Simulation summary

A neutral vacancy on the tin sublattice (V_Sn) in UPdSn (No. 194) (36-atom supercell, elemental reference states) was studied in LDA (remark: doubtful: it includes the strain energy of another functional's geometry), where its formation energy E_f equals 2.53 eV. Within PET-OMat-S (machine-learned potential), neutral antisite zirconium on the hafnium sublattice (Zr_Hf) in Hf2ZrPd9 (No. 123) (24-atom supercell, elemental reference states) is found to have a formation energy E_f of 0.22 eV. A neutral vacancy on the aluminum sublattice (V_Al) in Al2BiSbO8 (No. 65) (24-atom supercell, elemental reference states) was studied in HSE (remark: doubtful: it includes the strain energy of another functional's geometry), where its formation energy E_f equals 14.47 eV. Within GGA-PBEsol, neutral antisite antimony on the copper sublattice (Sb_Cu) (site 1 of 11) in Cu11Sb3 (No. 6) (28-atom supercell, Cu-rich conditions) is found to have a formation energy E_f of 1.52 eV. Within HSE, a neutral vacancy on the aluminum sublattice (V_Al) (6-fold site) in In6Al7 (No. 166) (26-atom supercell, Al-rich conditions) (remark: doubtful: it includes the strain energy of another functional's geometry) is found to have a formation energy E_f of 0.50 eV. Within HSE, neutral antisite arsenic on the sulfur sublattice (As_S) (next to 1 As and 2 Mn) in a sheet of MnAsS4 (36-atom supercell, elemental reference states) (remark: doubtful: it includes the strain energy of another functional's geometry) is found to have a formation energy E_f of 0.92 eV. A neutral vacancy on the fluorine sublattice (V_F) (next to 1 Cl and 5 Cs) in Cs2BrClF2 (No. 107) (30-atom supercell, elemental reference states) was studied in r²SCAN, where its formation energy E_f equals 2.64 eV. Within LDA, a neutral vacancy on the carbon sublattice (V_C) (site 2 of 3) in Ge4Si5C3 (No. 156) (36-atom supercell, elemental reference states) (remark: doubtful: it includes the strain energy of another functional's geometry) is found to have a formation energy E_f of 0.91 eV.